[HSE] ordered Cs0.5RbNa1.5P (No. 166) (remark: without LO-TO splitting): ω_max(Γ) = 306 cm⁻¹
[HSE] A15 V3Ga (No. 223), +3.6% shear strain between [110] and [001] (remark: doubtful: the cell isn't fully relaxed; without LO-TO splitting): ω_max(Γ) = 273 cm⁻¹
[PET-OMAD-S (machine-learned potential)] AgCuHgGeSe4 (I-4) (remark: without LO-TO splitting): ω_max(Γ) = 253 cm⁻¹
[r²SCAN] NiAu2Zn (I-4m2) (remark: without LO-TO splitting): ω_max(Γ) = 177 cm⁻¹
[PET-OMat-S (machine-learned potential)] CoIrAg (I4mm), on the lattice of CoNiAg (remark: without LO-TO splitting): ω_max(Γ) = 291 cm⁻¹
[PET-OMat-S (machine-learned potential)] SrScNiAs2 (I-4m2) (remark: without LO-TO splitting): ω_max(Γ) = 306 cm⁻¹
[HSE] AuMgBi (No. 216), at 3 GPa (remark: without LO-TO splitting): ω_max(Γ) = 183 cm⁻¹
[MACE-MPA-0 (machine-learned potential)] Ti4TaCu3 (No. 123) (remark: without LO-TO splitting): ω_max(Γ) = 227 cm⁻¹